{"compound": "quartz-type GeO2", "system": "Vac_{O}–H_{i}, charge 0, spin 1/2, about C1 symmetry, nucleus: Ge with 3 O at 1.79 to 1.81 Å, with the most spin", "method": "PBEsol on HSE06 geometries", "remark": "this charge is never the stable one", "⁷³Ge NQCC (eQV_zz/h) [MHz]": 28.5, "net spin within the atom's Voronoi cell [electrons]": 0.337}